Simulation summary

Compound, Case, Method, Shortest Mo-Mo bond distance [Å], Maximum Mo–Mo bond length [Å], r(Mo_surf–Ta_ads) [Å]
bare Mo(110) surface, "surface Mo atom (bonded to 10 Mo, and to Ta of the adsorbate; level with the adsorbate-free surface's top heavy atom) beside intact adsorbed Ta(NtBu)(NEt2)3, coverage = 0.65/nm2", r²SCAN+rVV10, 2.63, 3.23, 2.72